Calculated properties

According to DFT (r2SCAN), a Zn atom (bonded to 4 O; 3.56 Å from the defect) at an O vacancy (charge +2; the missing O was bonded to 1 In and 3 Zn; nearest metals In at 2.1 Å, Zn at 2.3 Å, Zn at 2.7 Å, Zn at 3.1 Å and Zn at 3.2 Å) in amorphous In-Zn oxide (In:Zn = 1:3) (remark: not checked against measurements; a learned potential made the glass; without the cell's charged background, about 0.2 eV higher per unit of positive charge; with the core hole its sign may differ) has a Zn 1s XPS binding energy shift (initial-state approximation) referenced to the mean of all Zn sites in the defect-free film of -0.23 eV and an initial-state Zn 1s core-level binding energy shift relative to the same atom in the defect-free structure of 0.01 eV.
According to DFT (r2SCAN), a Zn atom (bonded to 4 O; 2.51 Å from the defect) at interstitial H (charge +1; as a hydroxyl; nearest metals In at 2.3 Å, Zn at 2.5 Å, In at 2.6 Å, In at 2.6 Å and In at 2.9 Å) in amorphous In-Zn mixed oxide with a molar In-to-Zn ratio of 1:1 (remark: not checked against measurements; a learned potential made the glass; without the cell's charged background, about 0.2 eV higher per unit of positive charge; with the core hole its sign may differ) has a Zn 1s XPS binding energy shift (initial-state approximation) referenced to the mean of all Zn sites in the defect-free film of 0.38 eV and an initial-state Zn 1s core-level binding energy shift relative to the same atom in the defect-free structure of 0.17 eV.
According to DFT (r2SCAN), a Zn atom (bonded to 4 O; 3.85 Å from the defect) at an O vacancy holding one H (charge -1; as H on metal; the missing O was bonded to 4 Zn; nearest metals Zn at 1.4 Å, Zn at 1.6 Å, Zn at 1.8 Å, Zn at 2.2 Å and Zn at 3.6 Å) in amorphous Ga-Zn mixed oxide with a molar Ga-to-Zn ratio of 1:5 (remark: not checked against measurements; a learned potential made the glass; metals trap two of the electrons, and in HSE06 such forms are almost never as stable as charge +1; without the cell's charged background, about 0.2 eV higher per unit of positive charge; with the core hole its sign may differ) has a Zn 1s XPS binding energy shift (initial-state approximation) referenced to the mean of all Zn sites in the defect-free film of 0.39 eV and an initial-state Zn 1s core-level binding energy shift relative to the same atom in the defect-free structure of 0.10 eV.
According to DFT (r2SCAN), a Zn atom (bonded to 4 O; 3.73 Å from the defect) at interstitial H (charge +1; as a hydroxyl; nearest metals Zn at 2.3 Å, Zn at 2.4 Å, Zn at 2.4 Å, In at 2.5 Å and Zn at 2.6 Å) in amorphous In-Ga-Zn-O (In:Ga:Zn = 1:1:4) (remark: not checked against measurements; a learned potential made the glass; includes a lasting rearrangement of the glass; without the cell's charged background, about 0.2 eV higher per unit of positive charge; with the core hole its sign may differ) has a Zn 1s XPS binding energy shift (initial-state approximation) referenced to the mean of all Zn sites in the defect-free film of 0.16 eV and an initial-state Zn 1s core-level binding energy shift relative to the same atom in the defect-free structure of 0.14 eV.
According to DFT (r2SCAN), a Zn atom (bonded to 4 O; 3.33 Å from the defect) at interstitial H (charge +1; as a hydroxyl; nearest metals In at 2.4 Å, In at 2.6 Å, Zn at 2.8 Å, Zn at 2.8 Å and Ga at 2.8 Å) in non-crystalline InGaZnO₄ formed by cooling at 270 kelvin per picosecond (remark: not checked against measurements; a learned potential made the glass; without the cell's charged background, about 0.2 eV higher per unit of positive charge; with the core hole its sign may differ) has a Zn 1s XPS binding energy shift (initial-state approximation) referenced to the mean of all Zn sites in the defect-free film of 0.46 eV and an initial-state Zn 1s core-level binding energy shift relative to the same atom in the defect-free structure of 0.17 eV.
At the DFT (r2SCAN) level, a Zn atom (bonded to 4 O; 3.51 Å from the defect) at an O vacancy (charge +2; the missing O was bonded to 2 Ga and 2 Zn; nearest metals Ga at 2.1 Å, Zn at 2.4 Å, Zn at 2.8 Å, Ga at 3.0 Å and Zn at 3.4 Å) in amorphous Ga-Zn mixed oxide with a molar Ga-to-Zn ratio of 1:2 (remark: not checked against measurements; a learned potential made the glass; includes a lasting rearrangement of the glass; without the cell's charged background, about 0.2 eV higher per unit of positive charge; with the core hole its sign may differ) shows a Zn 1s XPS binding energy shift (initial-state approximation) referenced to the mean of all Zn sites in the defect-free film of -0.26 eV and an initial-state Zn 1s core-level binding energy shift relative to the same atom in the defect-free structure of 0.04 eV.
At the DFT (r2SCAN) level, a Zn atom (bonded to 4 O; 3.80 Å from the defect) at an O vacancy holding one H (charge +1; as H on metal; the missing O was bonded to 1 In and 2 Zn; nearest metals Zn at 1.9 Å, In at 2.1 Å, Zn at 2.4 Å, Zn at 3.0 Å and Zn at 3.0 Å) in amorphous In-Ga-Zn-O (In:Ga:Zn = 1:3:6) (remark: not checked against measurements; a learned potential made the glass; without the cell's charged background, about 0.2 eV higher per unit of positive charge; with the core hole its sign may differ) shows a Zn 1s XPS binding energy shift (initial-state approximation) referenced to the mean of all Zn sites in the defect-free film of -0.03 eV and an initial-state Zn 1s core-level binding energy shift relative to the same atom in the defect-free structure of 0.10 eV.
According to DFT (r2SCAN), a Zn atom (bonded to 4 O; 3.35 Å from the defect) at an O vacancy (charge +2; the missing O was bonded to 1 In, 1 Ga and 2 Zn; nearest metals Zn at 1.8 Å, In at 2.3 Å, Zn at 2.5 Å, Zn at 3.0 Å and Ga at 3.1 Å) in amorphous In-Ga-Zn-O (In:Ga:Zn = 1:1:2) (remark: not checked against measurements; a learned potential made the glass; includes a lasting rearrangement of the glass; without the cell's charged background, about 0.2 eV higher per unit of positive charge; with the core hole its sign may differ) has a Zn 1s XPS binding energy shift (initial-state approximation) referenced to the mean of all Zn sites in the defect-free film of 0.13 eV and an initial-state Zn 1s core-level binding energy shift relative to the same atom in the defect-free structure of 0.30 eV.
At the DFT (r2SCAN) level, a Zn atom (bonded to 4 O; 2.81 Å from the defect) at interstitial H (charge -1; as a hydroxyl; nearest metals Zn at 2.4 Å, Zn at 2.6 Å, In at 2.7 Å, In at 2.7 Å and Zn at 2.8 Å) in amorphous In-Ga-Zn oxide (In:Ga:Zn = 2:1:3) (remark: not checked against measurements; a learned potential made the glass; it may ionize in a larger cell; metals trap two of the electrons, and in HSE06 such forms are almost never as stable as charge +1; includes a lasting rearrangement of the glass; without the cell's charged background, about 0.2 eV higher per unit of positive charge; with the core hole its sign may differ) shows a Zn 1s XPS binding energy shift (initial-state approximation) referenced to the mean of all Zn sites in the defect-free film of 0.01 eV and an initial-state Zn 1s core-level binding energy shift relative to the same atom in the defect-free structure of -0.19 eV.
At the DFT (r2SCAN) level, a Zn atom (bonded to 3 O and 1 H; to 4 O without the defect; 2.20 Å from the defect) at an O vacancy holding two H (charge 0; as two H on metals; the missing O was bonded to 2 In and 2 Zn; nearest metals Zn at 2.0 Å, In at 2.1 Å, In at 2.2 Å, Zn at 2.5 Å and Zn at 3.4 Å) in amorphous In-Ga-Zn oxide (In:Ga:Zn = 2:1:1) (remark: not checked against measurements; a learned potential made the glass; with the core hole its sign may differ) shows a Zn 1s XPS binding energy shift (initial-state approximation) referenced to the mean of all Zn sites in the defect-free film of 1.09 eV and an initial-state Zn 1s core-level binding energy shift relative to the same atom in the defect-free structure of 0.90 eV.
According to DFT (r2SCAN), a Zn atom (bonded to 4 O; 3.14 Å from the defect) at interstitial H (charge -1; as a hydroxyl; nearest metals Ga at 2.4 Å, Ga at 2.5 Å, In at 2.6 Å, Zn at 3.0 Å and In at 3.1 Å) in amorphous In-Ga-Zn-O (In:Ga:Zn = 5:1:3) (remark: not checked against measurements; a learned potential made the glass; it may ionize in a larger cell; metals trap two of the electrons, and in HSE06 such forms are almost never as stable as charge +1; includes a lasting rearrangement of the glass; without the cell's charged background, about 0.2 eV higher per unit of positive charge; with the core hole its sign may differ) has a Zn 1s XPS binding energy shift (initial-state approximation) referenced to the mean of all Zn sites in the defect-free film of -0.02 eV and an initial-state Zn 1s core-level binding energy shift relative to the same atom in the defect-free structure of -0.01 eV.
At the DFT (r2SCAN) level, a Zn atom (neighbours O at 1.92, 2.07, 2.10 and 2.22 Å; H at 1.76 Å; nearest metal In at 2.78 Å; 1.64 Å from the defect) at an O vacancy holding one H (charge -1; as H on metal; the missing O was bonded to 3 In and 1 Zn; nearest metals Zn at 1.6 Å, In at 2.1 Å, In at 2.2 Å, In at 3.6 Å and In at 3.7 Å) in amorphous In-Ga-Zn-O (In:Ga:Zn = 4:1:1) (remark: not checked against measurements; a learned potential made the glass; it may ionize in a larger cell; metals trap two of the electrons, and in HSE06 such forms are almost never as stable as charge +1; includes a lasting rearrangement of the glass; without the cell's charged background, about 0.2 eV higher per unit of positive charge; with the core hole its sign may differ) shows a Zn 1s XPS binding energy shift (initial-state approximation) referenced to the mean of all Zn sites in the defect-free film of 0.83 eV and an initial-state Zn 1s core-level binding energy shift relative to the same atom in the defect-free structure of 0.31 eV.
At the DFT (r2SCAN) level, a Zn atom (bonded to 4 O; 3.65 Å from the defect) (the lower in shift of 2 such) at an O vacancy holding two H (charge +2; as one H on metal and a hydroxyl; the missing O was bonded to 2 Ga and 2 Zn; nearest metals Ga at 1.8 Å, Zn at 2.6 Å, Zn at 2.9 Å, Ga at 3.0 Å and Zn at 3.1 Å) in amorphous Ga-Zn oxide (Ga:Zn = 1:1) (remark: not checked against measurements; a learned potential made the glass; without the cell's charged background, about 0.2 eV higher per unit of positive charge; with the core hole its sign may differ) shows a Zn 1s XPS binding energy shift (initial-state approximation) referenced to the mean of all Zn sites in the defect-free film of -0.76 eV and an initial-state Zn 1s core-level binding energy shift relative to the same atom in the defect-free structure of -0.02 eV.
At the DFT (r2SCAN) level, a Zn atom (bonded to 4 O; 3.92 Å from the defect) at interstitial H (charge -1; as H on metal; nearest metals In at 1.8 Å, In at 2.1 Å, Ga at 2.9 Å, In at 3.6 Å and In at 3.7 Å) in amorphous In-Ga-Zn oxide (In:Ga:Zn = 10:1:1) (remark: not checked against measurements; a learned potential made the glass; usually not the lowest form at this charge; without the cell's charged background, about 0.2 eV higher per unit of positive charge; with the core hole its sign may differ) shows a Zn 1s XPS binding energy shift (initial-state approximation) referenced to the mean of all Zn sites in the defect-free film of -0.04 eV and an initial-state Zn 1s core-level binding energy shift relative to the same atom in the defect-free structure of -0.04 eV.
According to DFT (r2SCAN), a Zn atom (bonded to 4 O; 2.78 Å from the defect) at interstitial H (charge -1; as a hydroxyl; nearest metals In at 2.6 Å, In at 2.8 Å, Zn at 2.8 Å, In at 2.9 Å and Zn at 3.0 Å) in amorphous In-Ga-Zn-O (In:Ga:Zn = 4:2:3) (remark: not checked against measurements; a learned potential made the glass; it may ionize in a larger cell; metals trap two of the electrons, and in HSE06 such forms are almost never as stable as charge +1; without the cell's charged background, about 0.2 eV higher per unit of positive charge; with the core hole its sign may differ) has a Zn 1s XPS binding energy shift (initial-state approximation) referenced to the mean of all Zn sites in the defect-free film of -0.02 eV and an initial-state Zn 1s core-level binding energy shift relative to the same atom in the defect-free structure of -0.31 eV.
According to DFT (r2SCAN), a Zn atom (bonded to 4 O; 3.13 Å from the defect) at interstitial H (charge -1; as H on metal; nearest metals Zn at 1.7 Å, Zn at 1.8 Å, In at 2.1 Å, Zn at 3.1 Å and Zn at 3.7 Å) in amorphous In-Zn mixed oxide with a molar In-to-Zn ratio of 1:2 (remark: not checked against measurements; a learned potential made the glass; usually not the lowest form at this charge; without the cell's charged background, about 0.2 eV higher per unit of positive charge; with the core hole its sign may differ) has a Zn 1s XPS binding energy shift (initial-state approximation) referenced to the mean of all Zn sites in the defect-free film of 0.24 eV and an initial-state Zn 1s core-level binding energy shift relative to the same atom in the defect-free structure of -0.22 eV.
At the DFT (r2SCAN) level, a Zn atom (bonded to 4 O; 2.56 Å from the defect) at interstitial H (charge -1; as H on metal; nearest metals Zn at 1.8 Å, In at 1.8 Å, Ga at 2.3 Å, Zn at 2.6 Å and In at 3.5 Å) in amorphous In-Ga-Zn-O (In:Ga:Zn = 3:1:2) (remark: not checked against measurements; a learned potential made the glass; usually not the lowest form at this charge; without the cell's charged background, about 0.2 eV higher per unit of positive charge; with the core hole its sign may differ) shows a Zn 1s XPS binding energy shift (initial-state approximation) referenced to the mean of all Zn sites in the defect-free film of 0.38 eV and an initial-state Zn 1s core-level binding energy shift relative to the same atom in the defect-free structure of 0.08 eV.
At the DFT (r2SCAN) level, a Zn atom (bonded to 4 O; 2.91 Å from the defect) at interstitial H (charge -1; as a hydroxyl; nearest metals Ga at 2.5 Å, Ga at 2.5 Å, Zn at 2.9 Å, Ga at 3.0 Å and Ga at 3.2 Å) in amorphous Ga-Zn mixed oxide with a molar Ga-to-Zn ratio of 2:1 (remark: not checked against measurements; a learned potential made the glass; metals trap two of the electrons, and in HSE06 such forms are almost never as stable as charge +1; includes a lasting rearrangement of the glass; without the cell's charged background, about 0.2 eV higher per unit of positive charge; with the core hole its sign may differ) shows a Zn 1s XPS binding energy shift (initial-state approximation) referenced to the mean of all Zn sites in the defect-free film of 0.31 eV and an initial-state Zn 1s core-level binding energy shift relative to the same atom in the defect-free structure of 0.52 eV.
At the DFT (r2SCAN) level, a Zn atom (bonded to 4 O; 3.43 Å from the defect) at an O vacancy holding one H (charge -1; as H on metal; the missing O was bonded to 2 In and 1 Ga; nearest metals In at 1.4 Å, In at 1.8 Å, Ga at 2.3 Å, Zn at 3.4 Å and Zn at 3.4 Å) in amorphous In-Ga-Zn-O (In:Ga:Zn = 1:3:2) (remark: not checked against measurements; a learned potential made the glass; metals trap two of the electrons, and in HSE06 such forms are almost never as stable as charge +1; without the cell's charged background, about 0.2 eV higher per unit of positive charge; with the core hole its sign may differ) shows a Zn 1s XPS binding energy shift (initial-state approximation) referenced to the mean of all Zn sites in the defect-free film of -0.14 eV and an initial-state Zn 1s core-level binding energy shift relative to the same atom in the defect-free structure of 0.11 eV.
At the DFT (r2SCAN) level, a Zn atom (bonded to 4 O; 3.09 Å from the defect) at an O vacancy holding one H (charge -1; as H on metal; the missing O was bonded to 1 In, 1 Ga and 1 Zn; nearest metals Ga at 1.6 Å, In at 2.2 Å, Zn at 2.9 Å, In at 3.3 Å and In at 3.5 Å) in amorphous In-Ga-Zn-O (In:Ga:Zn = 5:1:6) (remark: not checked against measurements; a learned potential made the glass; it may ionize in a larger cell; metals trap two of the electrons, and in HSE06 such forms are almost never as stable as charge +1; without the cell's charged background, about 0.2 eV higher per unit of positive charge; with the core hole its sign may differ) shows a Zn 1s XPS binding energy shift (initial-state approximation) referenced to the mean of all Zn sites in the defect-free film of -0.36 eV and an initial-state Zn 1s core-level binding energy shift relative to the same atom in the defect-free structure of -0.29 eV.
According to DFT (r2SCAN), a Zn atom (bonded to 4 O; 3.80 Å from the defect) at interstitial H (charge +1; as a hydroxyl; nearest metals In at 2.4 Å, Zn at 2.5 Å, In at 2.6 Å, Zn at 2.9 Å and In at 3.2 Å) in amorphous In-Zn mixed oxide with a molar In-to-Zn ratio of 5:1 (remark: not checked against measurements; a learned potential made the glass; without the cell's charged background, about 0.2 eV higher per unit of positive charge; with the core hole its sign may differ) has a Zn 1s XPS binding energy shift (initial-state approximation) referenced to the mean of all Zn sites in the defect-free film of 0.20 eV and an initial-state Zn 1s core-level binding energy shift relative to the same atom in the defect-free structure of 0.02 eV.